Simulation summary

r2SCAN gives Mg3Ag (P63cm) an EFG tensor eigenvalue Vzz for Ag of -2.30 ×10²¹ V/m² and an Ag quadrupolar asymmetry parameter ηQ of 0.41.